- monoclinic cobalt platinum ruthenium silicide CoPt2RuSi4 (Pm, monoclinic): LDA magnetic moment per atom 0.0 Bohr magnetons per atom